DFT results

tetragonal Ca2MgNi4Al3 (P-4m2, tetragonal), with the lattice vectors of Ca2MgPt4Al3 / r2SCAN / ⟨dNN⟩: 2.654 Å / mean first-shell distance at the Ni site: 2.526 Å